1. shorted metal-ferroelectric-metal structure of Pca2_1 Hf0.5Zr0.5O2(001) with W(110) as top and bottom electrodes, 8 cation layers thick, ordered alloy, bcc W strained to match the film, abrupt interfaces, single domain, polarization relative to cubic fluorite, 1/2 extra O per outermost cation at the top interface, P pointing toward that interface: RPBE on r2SCAN+rVV10 geometries (remark: not checked against measurements) out-of-plane E-field in the film (negative if depolarizing) -0.7 MV/cm